{"compound": "ordered Ga0.25Al0.75", "space_group": "Pm-3m, no. 221", "method": "r2SCAN meta-GGA", "mean atomic volume [Å3/atom]": 16.1}
{"compound": "MgCd2S3", "space_group": "Cmc2_1, no. 36", "method": "QSGW with the vertex", "QP energy gap at the vertex-corrected QSGW level [eV]": 3.73, "E_g^dir (QSGW + vertex) [eV]": 3.73}
{"compound": "cubic perovskite CsMgF3", "system": "(210) surface plane", "method": "r2SCAN meta-GGA", "surface energy σ [J m⁻²]": 0.43}
{"compound": "Sr2VO3", "space_group": "P-3m1, no. 164", "method": "r2SCAN+U", "shear elastic modulus [GPa]": 73, "modulus of elasticity in tension [GPa]": 181}
{"compound": "Ba2SnTe3", "space_group": "Pnma, no. 62", "method": "r2SCAN+rVV10", "heat of formation [eV atom⁻¹]": -1.39}
{"compound": "Er2Rh3Ga5", "space_group": "Ibam, no. 72", "system": "(110) surface plane", "method": "r2SCAN meta-GGA", "surface energy σ [J m⁻²]": 1.49}
{"compound": "Gd4As3", "space_group": "I-43d", "method": "r2SCAN+rVV10", "mean atomic volume [Å3/atom]": 24.2}
{"compound": "PtCr2O8", "space_group": "C2/m", "method": "r2SCAN+rVV10", "sliding barrier ΔE_slide [meV Å⁻²]": 11.30}
{"compound": "Co2In2GeO8", "space_group": "C2/m, no. 12", "method": "r2SCAN meta-GGA", "heat of formation [eV atom⁻¹]": -1.62}
{"compound": "CuAu-ordered InGaP2", "space_group": "P-4m2", "system": "Zn on Ga's site", "method": "the study of a defect (r2SCAN, against HSE06's band edges)", "ΔH_f of the defect at E_F = E_VBM + E_g/2 in its most favorable growth limit [eV]": -0.10}
{"compound": "magnesite (MgCO3)", "space_group": "R-3c", "method": "r2SCAN meta-GGA", "theoretical density [g/cm³]": 3.02, "decomposition energy ΔE_d (compound minus competing phases) [meV atom⁻¹]": -150, "cohesive energy [eV atom⁻¹]": 5.78, "expt.": "density = 3 g/cm³ (magnesite), cohesive energy = 2725 kJ/mol (standard enthalpy of atomization)"}
{"compound": "ThGeSe", "space_group": "I4/mmm, no. 139", "method": "r2SCAN meta-GGA", "shear elastic modulus [GPa]": 56, "modulus of elasticity in tension [GPa]": 140}
{"compound": "PbS2", "space_group": "I4/mcm, no. 140", "method": "HSE06 hybrid DFT", "computed E_gap [eV]": 0.45}
{"compound": "Ti4GeSi3", "space_group": "P21/m", "system": "interstitial F", "method": "r2SCAN meta-GGA", "binding energy for single-F insertion [eV]": 0.77, "ΔV_rel(F_i) [Å3]": 10.6, "change in total magnetic moment of the cell on adding one F atom [μB]": 0.00}
{"compound": "Ba8Pt8Te8SO47", "space_group": "P1, no. 1", "system": "(11-1) surface plane", "method": "r2SCAN meta-GGA", "remark": "may be polar", "surface energy σ [J m⁻²]": 1.00}
{"compound": "LiSrAlF6 (LiSAF)", "method": "r2SCAN+U, at the ground state's structure", "estimated depth of the Ce³⁺ 5d level below the conduction band edge [eV]": 2.29}
{"compound": "Sc16In15SbS48", "space_group": "P1, no. 1", "method": "HSE06+D3", "computed E_gap [eV]": 2.47}
{"compound": "Sb2SiTe4", "space_group": "R-3m, no. 166", "method": "HSE06 hybrid DFT", "computed E_gap [eV]": 0.40}
{"compound": "AgZnInTe3", "space_group": "Cm, no. 8", "method": "HSE06 hybrid DFT", "computed minimum vertical gap between the valence and conduction bands [eV]": 0.97, "computed SOC-corrected band gap [eV]": 0.81, "theoretical density [g/cm³]": 5.73, "decomposition energy ΔE_d (compound minus competing phases) [meV atom⁻¹]": 15}
{"compound": "Tl2SiSe3", "space_group": "P-1, no. 2", "system": "(1-11) surface plane", "method": "r2SCAN meta-GGA", "surface energy σ [J m⁻²]": 0.13}
{"compound": "PbBi2S4", "space_group": "Pnma, no. 62", "method": "HSE06 with spin-orbit coupling", "computed E_gap [eV]": 1.11}
{"compound": "Ca2Fe7O11", "space_group": "C2/m", "method": "r2SCAN+U", "bulk elastic modulus [GPa]": 167}
{"compound": "Hf2Se3", "space_group": "Cc, no. 9", "system": "(010) surface plane", "method": "r2SCAN meta-GGA", "surface energy σ [J m⁻²]": 0.66}
{"compound": "Ba2LuAgO4", "space_group": "P4/mmm, no. 123", "method": "HSE06 hybrid DFT", "computed E_gap [eV]": 2.91}